Relaxed structures from a DFT study of one H2 molecule in amorphous La2Si2O7

They can include metastable forms, forms that only their symmetry keeps from distorting, and reference structures, such as a clean host or a free molecule. Many lattices were held, and may come from another functional. Learned potentials proposed many of the starting structures, and made any amorphous part.

A cell of the film with one added H2 (2 H, 20 La, 70 O and 20 Si atoms), relaxed in r2SCAN+rVV10:
112
Lattice="11.6534 -0.298 -0.0912 -0.302 11.5676 0.1782 -0.0929 0.1776 11.7196" pbc="T T T"
O 10.619 2.707 0.02
O 0.922 4.833 0.076
O 1.082 7.421 0.112
La 6.455 5.531 0.194
O 4.801 3.427 0.329
O 1.447 2.288 0.5
La 8.244 2.033 0.747
H 5.887 10.938 0.723
Si 0.379 3.45 0.792
La 9.219 8.642 0.758
H 6.353 10.407 0.975
O 10.673 6.03 1.208
O 9.863 11.04 1.181
O 5.431 7.94 1.351
La 3.06 7.368 1.51
O 3.602 11.168 1.598
O 6.109 1.435 1.718
Si 5.399 2.875 1.714
O 6.656 3.9 1.994
O 7.48 6.581 2.188
O 0.223 3.842 2.395
O 3.829 5.477 2.44
O 7.593 9.182 2.391
Si 6.551 7.918 2.527
Si 10 -0.044 2.552
O 8.486 0.467 2.777
O 11.018 1.238 2.753
O 9.193 3.149 2.783
Si 10.932 6.462 2.774
O 10.283 7.96 2.857
O 4.401 2.934 3.016
O 2.753 9.12 3.068
Si 3.085 10.713 3.059
Si 10.697 2.793 3.188
O 0.855 6.921 3.291
O 1.612 11.403 3.27
Si 4.074 4.463 3.653
La 7.833 4.832 3.782
O 10.278 5.436 3.825
O 10.214 10.442 3.794
La 6.459 0.72 4.061
O 6.162 7.917 4.108
La 0.543 9.424 4.109
O 4.073 11.201 4.219
La 1.813 1.688 4.457
O 2.72 4.092 4.515
O 5.284 4.905 4.636
La 8.571 8.962 4.648
O 11.19 2.846 4.74
La 0.799 5.24 5.165
O 7.155 2.525 5.498
O 8.191 6.723 5.608
O 10.619 8.459 5.738
O 8.058 11.136 5.669
O 3.47 1.665 5.894
O 0.987 10.97 5.942
O 8.758 4.323 6.169
La 5.72 7.006 6.279
O 1.234 7.598 6.413
O 5.684 11.162 6.411
O 3.392 6.127 6.46
La 9.628 1.44 6.578
O 10.696 6.024 6.614
Si 9.045 5.854 6.67
O 3.659 8.703 6.663
Si 7.384 3.513 6.785
Si 11.333 7.539 6.819
O 0.64 1.541 6.881
La 4.006 3.704 6.88
Si 7.108 10.672 6.93
La 3.463 11.084 6.929
O 6.256 4.603 7.101
Si 2.752 7.462 7.086
O 1.556 3.95 7.16
O 7.318 9.08 7.179
Si 0.292 11.437 7.356
O 10.381 10.979 7.607
Si 0.675 2.849 7.933
O 7.964 0.029 8.001
O 8.051 2.741 8.015
O 10.775 2.977 7.97
O 8.637 6.143 8.189
O 11.223 8.066 8.296
O 1.345 10.967 8.492
O 4.437 1.97 8.676
O 5.206 7.196 8.744
O 2.586 7.312 8.742
O 3.723 4.884 9.144
La 8.96 8.444 9.079
O 4.7 10.831 9.078
O 1.154 2.317 9.375
Si 3.912 6.458 9.42
Si 5.013 0.746 9.544
Si 7.902 0.204 9.645
La 9.408 4.152 9.601
O 6.531 0.984 10.136
La 1.022 9.182 10.085
O 9.1 1.108 10.221
O 10.625 6.109 10.329
O 7.587 10.238 10.352
La 5.521 8.94 10.54
La 3.018 3.129 10.583
O 10.473 9.481 10.635
O 3.961 0.727 10.828
La 11.384 0.535 10.888
O 4.086 6.771 11.008
O 7.615 7.641 10.959
O 7.803 4.106 11.169
O 3.331 9.575 11.351
O 1.333 11.13 11.624
Si -0.086 6.396 11.7
Si 2.926 11.074 11.844

A cell of the film with one added H2 (2 H, 20 La, 70 O and 20 Si atoms), relaxed in r2SCAN+rVV10:
112
Lattice="11.6534 -0.298 -0.0912 -0.302 11.5676 0.1782 -0.0929 0.1776 11.7196" pbc="T T T"
O 10.604 2.706 0.018
O 1.014 7.464 0.139
La 6.454 5.524 0.194
O 4.816 3.393 0.313
O 1.449 2.36 0.478
La 8.245 2.034 0.754
Si 0.355 3.495 0.777
La 9.181 8.677 0.76
O 9.878 11.037 1.206
O 10.605 6.057 1.253
O 5.402 7.986 1.352
La 3.041 7.365 1.493
O 3.668 11.107 1.589
O 6.121 1.404 1.721
Si 5.407 2.844 1.703
O 6.661 3.877 1.982
O 7.443 6.602 2.191
O 0.213 3.881 2.383
O 3.83 5.473 2.413
O 7.571 9.217 2.391
Si 6.526 7.953 2.527
Si 10.024 -0.026 2.571
O 11.044 1.261 2.731
O 8.514 0.488 2.806
O 9.2 3.164 2.778
Si 10.896 6.492 2.808
O 10.256 7.995 2.881
O 4.398 2.925 2.995
O 2.755 9.1 3.067
Si 3.122 10.687 3.054
Si 10.704 2.809 3.179
O 0.827 6.939 3.3
O 1.662 11.408 3.253
Si 4.076 4.458 3.626
La 7.82 4.837 3.772
O 10.237 10.48 3.833
O 10.254 5.46 3.856
La 6.476 0.691 4.067
O 6.153 7.946 4.114
La 0.554 9.435 4.1
O 4.11 11.157 4.222
La 1.825 1.688 4.448
O 2.723 4.093 4.492
O 5.286 4.9 4.611
La 8.582 8.964 4.647
O 11.201 2.854 4.729
La 0.804 5.241 5.154
O 7.162 2.504 5.5
O 8.189 6.723 5.607
O 10.633 8.463 5.738
O 8.062 11.108 5.698
O 3.493 1.654 5.873
O 1.016 10.948 5.931
O 8.763 4.313 6.149
La 5.729 7.011 6.275
O 1.245 7.6 6.418
O 5.699 11.158 6.441
O 3.395 6.123 6.467
La 9.63 1.412 6.577
O 10.702 6.024 6.597
O 3.685 8.698 6.635
Si 9.053 5.842 6.652
Si 7.396 3.502 6.776
Si 11.34 7.537 6.816
O 0.643 1.511 6.853
La 4.022 3.696 6.859
La 3.477 11.077 6.928
Si 7.114 10.646 6.965
O 1.57 3.894 7.112
O 6.266 4.594 7.083
Si 2.767 7.472 7.078
O 7.315 9.054 7.215
Si 0.3 11.411 7.336
O 10.39 10.953 7.58
Si 0.685 2.81 7.909
O 7.98 -0.016 8.047
O 8.063 2.737 8.012
O 10.786 2.941 7.964
O 8.652 6.11 8.178
O 11.227 8.041 8.303
O 1.352 10.954 8.48
O 4.452 1.965 8.673
H 0.926 5.344 8.736
O 2.627 7.358 8.738
O 5.231 7.178 8.752
O 3.706 4.889 9.121
H 0.443 5.762 9.127
La 8.963 8.381 9.116
O 4.712 10.828 9.085
O 1.175 2.287 9.351
Si 3.919 6.458 9.411
Si 5.021 0.743 9.552
La 9.413 4.141 9.597
Si 7.902 0.186 9.689
La 1.009 9.204 10.092
O 6.532 0.979 10.162
O 9.103 1.099 10.246
O 10.476 6.232 10.397
La 5.506 8.927 10.532
O 7.562 10.239 10.454
La 3.028 3.127 10.561
O 10.461 9.513 10.632
O 3.956 0.723 10.825
La 11.389 0.547 10.907
O 4.078 6.757 11.004
O 7.579 7.629 10.962
O 7.808 4.104 11.153
O 3.307 9.566 11.323
Si -0.181 6.462 11.731
O 1.341 11.148 11.657
O 0.725 5.072 11.766
Si 2.938 11.066 11.847

A cell of the film with one added H2 (2 H, 20 La, 70 O and 20 Si atoms), relaxed in r2SCAN+rVV10:
112
Lattice="11.6534 -0.298 -0.0912 -0.302 11.5676 0.1782 -0.0929 0.1776 11.7196" pbc="T T T"
O 10.662 2.676 0.029
O 0.936 4.833 0.088
La 6.48 5.519 0.221
O 4.867 3.385 0.304
O 1.486 2.294 0.524
La 8.285 2.008 0.786
Si 0.407 3.448 0.808
La 9.166 8.7 0.752
O 10.668 6.021 1.194
O 9.864 11.079 1.199
O 5.418 7.961 1.327
La 3.05 7.359 1.498
O 3.659 11.092 1.59
O 6.138 1.402 1.734
Si 5.42 2.84 1.713
O 6.65 3.886 2.029
O 7.466 6.617 2.201
O 0.24 3.847 2.409
O 3.815 5.451 2.395
O 7.554 9.232 2.391
Si 6.525 7.956 2.518
Si 10.028 -0.033 2.581
O 8.522 0.48 2.839
O 11.051 1.244 2.787
O 9.213 3.154 2.792
Si 10.921 6.477 2.752
O 10.273 7.977 2.826
O 4.383 2.912 2.986
O 2.766 9.091 3.085
Si 3.115 10.681 3.058
Si 10.713 2.802 3.205
O 0.846 6.934 3.269
O 1.647 11.388 3.253
Si 4.063 4.447 3.618
La 7.84 4.839 3.779
O 10.271 5.461 3.816
O 10.234 10.437 3.807
La 6.474 0.692 4.07
O 6.131 7.949 4.1
La 0.554 9.416 4.104
O 4.093 11.173 4.226
La 1.817 1.681 4.436
O 2.712 4.084 4.492
O 5.265 4.91 4.6
La 8.566 8.962 4.637
O 11.197 2.866 4.757
La 0.801 5.254 5.152
O 7.18 2.505 5.486
O 8.176 6.73 5.617
O 10.603 8.463 5.726
O 8.061 11.102 5.71
O 3.47 1.665 5.886
O 0.992 10.969 5.937
O 8.757 4.324 6.164
La 5.69 7.003 6.244
O 3.352 6.136 6.436
O 1.216 7.624 6.4
O 5.69 11.182 6.445
La 9.622 1.426 6.593
O 10.685 6.03 6.611
Si 9.034 5.854 6.673
O 3.653 8.709 6.651
Si 7.382 3.506 6.764
Si 11.314 7.548 6.812
O 0.644 1.539 6.879
La 3.975 3.705 6.863
La 3.465 11.089 6.934
O 6.242 4.598 7.034
Si 7.099 10.656 6.97
O 1.528 3.952 7.136
Si 2.732 7.478 7.072
O 7.277 9.062 7.226
Si 0.296 11.437 7.35
O 10.386 10.979 7.603
Si 0.674 2.846 7.931
O 8.029 2.749 8.015
O 10.768 2.949 7.996
O 7.974 -0.015 8.056
O 8.628 6.128 8.196
O 11.198 8.073 8.289
O 1.346 10.966 8.491
O 4.437 1.978 8.683
O 5.164 7.153 8.715
O 2.557 7.34 8.729
O 3.601 4.887 9.102
La 8.941 8.43 9.086
O 4.71 10.838 9.087
H 6.087 4.708 9.308
O 1.177 2.322 9.37
Si 3.858 6.445 9.402
Si 5.008 0.753 9.557
La 9.41 4.146 9.616
Si 7.887 0.198 9.697
H 6.288 4.156 9.777
La 0.998 9.185 10.085
O 6.522 1.003 10.16
O 9.097 1.103 10.249
O 10.647 6.086 10.308
La 5.49 8.903 10.499
O 7.538 10.251 10.465
La 3.028 3.142 10.596
O 10.447 9.489 10.635
O 3.943 0.722 10.829
La 11.402 0.55 10.892
O 7.601 7.623 10.934
O 4.063 6.745 10.989
O 7.937 4.127 11.312
O 3.318 9.562 11.31
Si -0.083 6.388 11.695
O 1.334 11.118 11.656
O 0.985 7.598 11.822
Si 2.933 11.055 11.844

A cell of the film with one added H2 (2 H, 20 La, 70 O and 20 Si atoms), relaxed in r2SCAN+rVV10:
112
Lattice="11.6534 -0.298 -0.0912 -0.302 11.5676 0.1782 -0.0929 0.1776 11.7196" pbc="T T T"
O 10.616 2.7 0.018
O 0.908 4.825 0.066
La 6.449 5.523 0.214
O 4.813 3.408 0.329
O 1.445 2.287 0.493
La 8.251 2.015 0.754
Si 0.375 3.446 0.789
La 9.2 8.702 0.786
O 10.683 6.062 1.199
O 9.848 11.127 1.157
O 5.395 7.989 1.347
La 3.047 7.37 1.508
H 0.325 9.134 1.532
H 0.441 9.876 1.47
O 3.635 11.09 1.593
O 6.11 1.398 1.715
Si 5.407 2.843 1.712
O 6.665 3.865 1.997
O 7.414 6.59 2.211
O 0.231 3.837 2.391
O 3.833 5.475 2.419
O 7.556 9.215 2.379
Si 6.512 7.953 2.528
Si 10.016 -0.025 2.552
O 8.504 0.475 2.808
O 11.043 1.236 2.815
O 9.204 3.134 2.779
Si 10.904 6.446 2.782
O 10.184 7.899 2.922
O 4.398 2.927 3.006
O 2.777 9.088 3.12
Si 3.097 10.682 3.063
Si 10.709 2.805 3.206
O 1.62 11.375 3.239
O 0.828 6.946 3.286
Si 4.08 4.463 3.636
O 10.22 10.398 3.729
La 7.832 4.818 3.775
O 10.295 5.373 3.812
La 6.475 0.695 4.059
O 6.133 7.969 4.114
La 0.544 9.406 4.133
O 4.06 11.222 4.224
La 1.847 1.677 4.423
O 2.727 4.098 4.503
O 5.289 4.915 4.616
La 8.565 8.951 4.636
O 11.21 2.864 4.755
La 0.811 5.245 5.167
O 7.151 2.523 5.475
O 8.181 6.71 5.59
O 8.087 11.118 5.693
O 10.607 8.486 5.77
O 3.481 1.676 5.895
O 0.994 10.994 5.925
O 8.758 4.314 6.163
La 5.715 7.016 6.269
O 1.225 7.611 6.423
O 5.708 11.14 6.411
O 3.387 6.14 6.453
La 9.637 1.438 6.578
O 10.686 6.032 6.598
Si 9.037 5.848 6.659
O 3.653 8.714 6.672
Si 7.379 3.503 6.767
Si 11.321 7.543 6.831
O 0.673 1.567 6.867
La 4.004 3.711 6.878
Si 7.127 10.649 6.946
La 3.485 11.098 6.932
O 6.256 4.597 7.087
Si 2.748 7.471 7.089
O 1.554 3.986 7.169
O 7.325 9.057 7.2
Si 0.319 11.467 7.346
O 10.416 11.02 7.63
Si 0.684 2.867 7.926
O 7.975 -0.011 8.031
O 8.04 2.721 7.994
O 10.778 2.97 7.978
O 8.627 6.133 8.178
O 11.213 8.046 8.317
O 1.376 10.976 8.471
O 4.447 1.976 8.678
O 5.207 7.202 8.747
O 2.588 7.313 8.745
O 3.728 4.886 9.143
La 8.952 8.402 9.117
O 4.724 10.846 9.088
O 1.172 2.326 9.363
Si 3.913 6.459 9.421
Si 5.031 0.761 9.554
La 9.382 4.134 9.597
Si 7.904 0.203 9.669
La 1.021 9.204 10.071
O 6.544 1.003 10.155
O 9.106 1.126 10.206
O 10.59 6.087 10.325
O 7.568 10.26 10.443
La 5.511 8.934 10.54
La 3.024 3.133 10.586
O 10.468 9.482 10.642
La 11.384 0.568 10.838
O 3.99 0.741 10.845
O 4.093 6.768 11.01
O 7.615 7.644 10.981
O 7.796 4.101 11.18
O 3.312 9.579 11.311
O 1.356 11.188 11.588
Si -0.095 6.389 11.678
O 1.01 7.567 11.765
Si 2.944 11.081 11.831

A cell of the film with one added H2 (2 H, 20 La, 70 O and 20 Si atoms), relaxed in r2SCAN+rVV10:
112
Lattice="11.6534 -0.298 -0.0912 -0.302 11.5676 0.1782 -0.0929 0.1776 11.7196" pbc="T T T"
La 6.412 5.505 0.207
O 4.813 3.366 0.329
O 1.411 2.341 0.353
Si 0.299 3.466 0.597
La 9.158 8.685 0.737
La 8.238 2.037 0.763
O 9.83 11.101 1.138
O 10.641 6.075 1.181
O 5.399 7.971 1.337
La 3.039 7.39 1.528
O 3.64 11.128 1.594
O 6.124 1.379 1.74
Si 5.415 2.819 1.715
O 6.683 3.845 1.981
O 0.213 3.928 2.167
O 7.441 6.607 2.181
O 3.843 5.474 2.413
O 7.56 9.219 2.372
Si 10.025 0.005 2.52
Si 6.518 7.955 2.516
O 11.046 1.291 2.694
O 9.261 3.214 2.707
Si 10.935 6.508 2.739
O 8.502 0.486 2.783
O 10.276 8.004 2.829
O 4.435 2.924 3.02
Si 10.791 2.88 3.067
O 2.769 9.144 3.107
Si 3.091 10.742 3.065
O 0.869 6.979 3.214
O 1.613 11.428 3.259
Si 4.116 4.463 3.629
La 7.864 4.859 3.732
O 10.302 5.482 3.795
O 10.229 10.479 3.755
La 6.469 0.706 4.106
O 6.144 7.96 4.099
La 0.544 9.456 4.1
O 4.057 11.28 4.222
La 1.773 1.699 4.501
O 2.778 4.079 4.505
H 9.197 1.343 4.608
O 11.436 2.996 4.552
O 5.331 4.933 4.594
La 8.582 8.964 4.608
H 9.293 2.062 4.799
La 0.893 5.301 5.122
O 8.206 6.696 5.544
O 6.917 2.476 5.672
O 10.605 8.461 5.718
O 8.093 11.063 5.792
O 3.402 1.648 5.984
O 0.955 10.954 5.981
O 8.705 4.275 6.13
La 5.723 7.003 6.264
O 5.661 10.948 6.328
O 3.361 6.124 6.425
O 1.231 7.62 6.379
Si 9.05 5.813 6.604
O 10.701 6.005 6.563
O 3.649 8.7 6.682
Si 7.322 3.539 6.832
Si 11.325 7.528 6.784
O 0.495 1.519 6.888
La 4.026 3.69 6.858
Si 7.059 10.513 6.943
La 3.463 11.076 6.954
La 9.511 1.28 7.103
O 1.554 3.914 7.086
O 6.238 4.686 7.124
Si 2.738 7.457 7.074
O 7.313 8.938 7.21
Si 0.292 11.421 7.407
O 10.43 10.871 7.815
Si 0.665 2.858 7.902
O 10.789 3.045 8.045
O 7.979 2.846 8.126
O 8.651 6.111 8.127
O 11.248 8.038 8.268
O 7.466 11.408 8.269
O 1.401 10.997 8.513
O 4.546 1.965 8.705
O 5.163 7.18 8.741
O 2.549 7.28 8.726
O 3.697 4.86 9.107
La 9.004 8.321 9.126
O 4.75 10.819 9.092
O 1.209 2.277 9.299
Si 3.873 6.429 9.407
Si 5.061 0.723 9.583
La 9.405 4.247 9.629
Si 7.877 0.076 9.725
O 9.173 0.99 9.953
La 1.027 9.181 10.072
O 6.562 0.911 10.264
O 10.44 6.382 10.335
La 3.052 3.085 10.531
La 5.495 8.871 10.521
O 7.594 10.17 10.553
O 10.502 9.48 10.66
La 11.399 0.485 10.827
O 3.957 0.697 10.818
O 7.554 7.562 10.939
O 4.046 6.729 11
O 7.802 4.109 11.177
O 3.323 9.549 11.337
O 0.575 5.016 11.486
O 10.447 2.794 11.628
Si -0.184 6.482 11.634
O 1.344 11.112 11.652
O 1 7.567 11.793
Si 2.938 11.049 11.849

A cell of the film with one added H2 (2 H, 20 La, 70 O and 20 Si atoms), relaxed in r2SCAN+rVV10:
112
Lattice="11.6534 -0.298 -0.0912 -0.302 11.5676 0.1782 -0.0929 0.1776 11.7196" pbc="T T T"
O 10.615 2.784 0.012
O 0.812 5 0.078
La 6.492 5.563 0.216
O 0.972 7.57 0.206
O 4.885 3.295 0.307
O 1.466 2.466 0.524
La 8.22 2.067 0.644
Si 0.352 3.591 0.784
La 9.156 8.902 0.84
O 9.415 0.019 1.188
O 10.537 6.124 1.24
O 5.379 7.966 1.385
La 3.023 7.321 1.477
O 3.694 11.052 1.629
Si 5.45 2.827 1.731
O 11.253 10.357 1.701
O 6.209 1.413 1.893
O 6.653 3.918 1.995
Si 10.564 -0.2 2.315
O 7.398 6.584 2.252
O 0.147 3.963 2.389
O 3.808 5.442 2.453
O 7.498 9.226 2.469
O 11.245 1.263 2.636
Si 6.483 7.936 2.585
O 9.168 2.977 2.791
Si 10.763 6.509 2.823
O 10.077 7.986 2.942
O 4.389 2.893 2.998
O 2.64 9.048 3.009
Si 10.712 2.754 3.141
Si 3.182 10.577 3.093
H 8.31 1.199 3.374
O 0.684 6.965 3.352
O 1.857 11.479 3.391
H 8.349 0.503 3.652
Si 4.04 4.421 3.655
La 7.783 4.825 3.815
O 10.147 5.409 3.826
La 0.436 9.523 3.903
O 9.995 10.708 3.93
O 6.084 7.887 4.163
O 4.241 10.781 4.274
La 5.883 1.003 4.38
La 1.792 1.702 4.508
O 2.674 4.072 4.507
O 11.171 2.801 4.703
O 5.251 4.781 4.668
La 8.505 9.047 4.702
La 0.722 5.251 5.141
O 7.132 2.58 5.649
O 8.161 6.785 5.642
O 3.776 1.593 5.657
O 10.668 8.509 5.661
O 7.879 11.168 5.7
O 0.977 10.992 5.885
O 8.737 4.385 6.207
La 5.724 7.077 6.363
O 3.432 6.119 6.513
O 1.247 7.562 6.46
La 9.566 1.447 6.557
O 10.68 6.094 6.599
O 5.579 11.298 6.646
Si 9.036 5.921 6.683
Si 11.342 7.613 6.784
O 3.657 8.684 6.802
O 0.707 1.535 6.889
Si 7.391 3.599 6.897
La 4.033 3.721 6.88
Si 7.015 10.708 7.005
La 3.378 11.014 7.02
O 1.598 3.916 7.137
O 6.237 4.674 7.178
Si 2.74 7.422 7.156
O 7.203 9.11 7.252
Si 0.249 11.428 7.288
O 10.329 11.005 7.458
Si 0.677 2.852 7.93
O 10.783 3.017 7.876
O 8.003 0.015 8.049
O 8.076 2.833 8.116
O 8.644 6.184 8.212
O 11.2 8.156 8.259
O 1.28 10.937 8.441
O 4.394 1.883 8.652
O 2.566 7.245 8.808
O 5.2 7.168 8.845
O 3.736 4.83 9.174
La 8.96 8.427 9.175
O 4.718 10.791 9.163
O 1.098 2.354 9.404
Si 3.898 6.405 9.479
Si 5.069 0.731 9.561
La 9.502 4.208 9.601
Si 7.954 0.223 9.681
O 6.589 1.05 10.11
La 0.974 9.252 10.12
O 9.178 1.123 10.196
O 10.543 6.33 10.35
O 7.561 10.291 10.476
La 3.047 3.047 10.591
La 5.508 8.922 10.579
O 10.444 9.655 10.644
O 4.127 0.724 10.918
O 7.622 7.699 11.032
La 11.401 0.556 11.066
O 7.856 4.189 11.124
O 4.051 6.698 11.072
O 3.306 9.545 11.353
O 1.465 11.295 11.485
Si -0.203 6.56 11.751
Si 3.011 11.07 11.855

A cell of the film (20 La, 70 O and 20 Si atoms), relaxed in r2SCAN+rVV10:
110
Lattice="11.6534 -0.298 -0.0912 -0.302 11.5676 0.1782 -0.0929 0.1776 11.7196" pbc="T T T"
O 10.63 2.713 0.02
O 0.938 4.833 0.076
La 6.455 5.528 0.199
O 4.813 3.411 0.33
O 1.452 2.286 0.503
La 8.256 2.035 0.756
Si 0.389 3.455 0.793
La 9.171 8.697 0.752
O 10.672 6.012 1.195
O 9.859 11.079 1.187
O 5.411 7.985 1.338
La 3.05 7.363 1.506
O 3.653 11.098 1.59
O 6.122 1.413 1.715
Si 5.414 2.855 1.712
O 6.671 3.884 1.99
O 7.449 6.61 2.192
O 0.24 3.846 2.397
O 3.843 5.473 2.424
O 7.563 9.226 2.393
Si 6.524 7.957 2.523
Si 10.013 -0.026 2.566
O 8.506 0.493 2.81
O 11.042 1.244 2.779
O 9.213 3.161 2.773
Si 10.927 6.471 2.753
O 10.277 7.971 2.824
O 4.418 2.93 3.016
O 2.76 9.1 3.088
Si 3.106 10.691 3.057
Si 10.712 2.804 3.193
O 1.638 11.398 3.246
O 0.852 6.931 3.27
Si 4.086 4.464 3.643
La 7.841 4.84 3.77
O 10.277 5.455 3.816
O 10.217 10.441 3.791
La 6.467 0.705 4.061
O 6.139 7.951 4.107
La 0.545 9.425 4.095
O 4.08 11.192 4.225
La 1.826 1.685 4.443
O 2.73 4.095 4.504
O 5.292 4.921 4.624
La 8.567 8.963 4.639
O 11.198 2.867 4.746
La 0.807 5.25 5.154
O 7.157 2.524 5.476
O 8.183 6.725 5.602
O 10.618 8.458 5.721
O 8.06 11.115 5.695
O 3.469 1.664 5.896
O 0.993 10.972 5.93
O 8.753 4.323 6.163
La 5.711 7.005 6.266
O 1.229 7.604 6.415
O 5.69 11.181 6.436
O 3.381 6.128 6.454
La 9.628 1.426 6.581
O 10.69 6.025 6.605
Si 9.039 5.854 6.663
O 3.657 8.703 6.671
Si 7.381 3.504 6.769
Si 11.324 7.542 6.811
O 0.646 1.542 6.873
La 4 3.703 6.88
La 3.467 11.085 6.934
Si 7.103 10.658 6.955
O 6.251 4.59 7.096
Si 2.746 7.463 7.087
O 1.547 3.956 7.152
O 7.292 9.063 7.199
Si 0.298 11.438 7.345
O 10.388 10.978 7.594
Si 0.677 2.848 7.927
O 7.975 -0.024 8.049
O 8.046 2.72 7.995
O 10.772 2.961 7.977
O 8.632 6.141 8.183
O 11.203 8.069 8.288
O 1.347 10.964 8.484
O 4.438 1.969 8.684
O 5.194 7.187 8.74
O 2.578 7.307 8.743
O 3.71 4.876 9.137
La 8.944 8.427 9.086
O 4.709 10.833 9.087
O 1.164 2.315 9.368
Si 3.901 6.448 9.417
Si 5.011 0.747 9.557
La 9.4 4.144 9.594
Si 7.894 0.196 9.688
La 1.003 9.184 10.082
O 6.524 0.989 10.161
O 9.098 1.11 10.236
O 10.637 6.089 10.31
La 5.498 8.924 10.522
O 7.555 10.251 10.46
La 3.022 3.128 10.587
O 10.455 9.488 10.632
O 3.945 0.72 10.83
La 11.394 0.547 10.889
O 7.607 7.629 10.942
O 4.082 6.757 11.006
O 7.805 4.108 11.169
O 3.313 9.563 11.315
Si -0.084 6.389 11.69
O 1.331 11.122 11.65
O 0.986 7.597 11.82
Si 2.929 11.057 11.844

A cell of the film with one added H2 (2 H, 20 La, 70 O and 20 Si atoms), relaxed in r2SCAN+rVV10:
112
Lattice="11.8269 -0.1896 -0.4347 -0.1991 11.0832 0.3887 -0.4164 0.3654 11.9932" pbc="T T T"
La 5.831 4.295 0.135
O 10.51 5.815 0.496
O 3.515 3.773 0.782
O 0.698 4.046 0.822
O 4.79 6.576 1.019
La 11.558 1.133 1.29
La 7.765 9.983 1.309
Si 2.15 3.946 1.63
O 6.455 2.619 1.733
O 9.823 8.358 1.655
O 1.688 0.057 1.775
O 8.694 1.004 1.82
La 3.985 1.265 1.878
O 7.076 7.731 1.858
O 1.034 8.438 1.99
La 8.832 6.102 2.224
O 1.907 2.462 2.282
Si 5.797 6.86 2.291
Si 7.829 2.179 2.516
O 3.409 9.65 2.521
O 8.914 3.495 2.664
O 6.313 5.369 2.659
O 5.893 10.256 2.715
O 2.132 5.013 2.843
Si 1.758 9.679 2.753
O 10.961 10.365 3.039
Si 10.098 8.978 3.138
O 11.357 2.404 3.291
O 10.816 5.099 3.418
O 4.956 7.701 3.388
Si 4.741 9.317 3.372
Si 10.287 3.559 3.646
O 8.648 9.473 3.687
La 1.024 6.845 3.824
O 4.165 2.308 3.909
O 7.367 1.861 4.055
O 10.84 7.924 4.141
O 1.573 9.394 4.346
La 2.031 3.052 4.62
La 5.798 3.865 4.622
O 8.397 6.405 4.681
O 4.682 9.832 4.899
La 7.042 10.598 5.037
O 9.864 3.508 5.202
O 3.652 4.531 5.532
La 10.973 10.384 5.554
O 2.77 7.088 5.704
O 1.108 5.146 5.811
La 10.424 5.688 6.002
O 6.072 6.036 5.996
Si 7.5 6.828 5.972
Si 2.63 5.573 6.252
O 7.15 8.408 6.313
La 2.913 9.39 6.315
O 8.94 11.003 6.291
O 11.518 1.297 6.593
O 7.234 3.417 6.639
La 9.236 2.003 6.925
O 2.178 2.322 6.865
O 6.767 0.199 7.189
O 1.208 10.739 7.218
O 8.444 6.357 7.27
O 10.417 8.935 7.288
Si 1.209 1.153 7.471
O 3.851 11.083 7.662
Si 5.373 0.681 7.807
O 5.207 2.356 7.807
O 3.007 5.469 7.855
O 10.251 4.101 7.98
La 5.099 6.834 8.007
Si 6.511 3.357 8.059
O -0.09 6.928 8.227
La 8.284 9.476 8.262
Si 11.109 8.077 8.466
O 3.289 8.359 8.486
O 9.539 0.273 8.836
O 6.118 4.746 8.765
La 2.981 3.237 8.883
O 1.72 1.145 9.027
O 7.589 2.559 9.082
Si 11.267 3.761 9.192
O 6.893 7.723 9.327
O 5.215 0.38 9.433
O 0.99 4.368 9.532
O 9.882 7.752 9.528
O 11.183 2.181 9.555
La 8.434 5.665 9.562
La 1.806 6.754 9.684
O 0.46 8.98 9.784
La 2.703 10.209 9.89
Si 10.281 0.926 10.086
O 10.537 4.62 10.426
O 4.221 6.347 10.512
O 4.689 2.806 10.574
Si 7.771 2.417 10.745
Si 5.126 1.265 10.818
Si 6.912 8.042 10.95
O 9.204 1.731 11.075
O 7.989 9.212 11.208
O 6.704 1.289 11.313
H 1.566 1.895 11.26
O 7.593 3.894 11.298
O 5.412 8.645 11.306
O 2.773 8.395 11.366
Si 4.149 7.622 11.546
O 10.833 11.051 11.527
H 1.841 2.51 11.589
O 7.192 6.569 11.59
O 0.41 6.758 11.59
O 4.097 0.482 11.733
Si 11.257 5.423 11.685
La 10.877 8.602 11.678
